Computed values

Task: estimate the r²SCAN+rVV10 result for a RaCuP(11-20) slab [P63/mmc].
Answer: surface energy γ 0.8 J/m2